First-principles data

## gold indium antimonide (Au4In3Sb) (No. 25), Hg_Au center (next to 2 Au, 3 In and 4 Sb), 1 in 16
r²SCAN results
substitutional energy: 0.48 eV

## yttrium copper phosphide (YCu3P2) (No. 12), (001)-oriented surface, 12.7 Å film
GGA-PBEsol results
D(E) averaged from about 0.2 eV below to about 0.2 eV above EF: 0.202 states/eV per atom

## Li6SnSi2F18 (P3)
r2SCAN+D3(BJ) results
mixing enthalpy with respect to P321 Li2SnF6 and P321 Li2SiF6: 3.611 meV per atom

## orthorhombic beryllium silicon nitride (No. 33), In_Si center, 1 in 8
DD-RSH-CAM results
calculated largest eigenvalue gap in the neighborhood of the Fermi level: 5.458 eV
calculated highest occupied to lowest unoccupied eigenvalue gap: 1.424 eV
M_tot per cell: 1 Bohr magnetons
largest on-site spin moment: 0.448 Bohr magnetons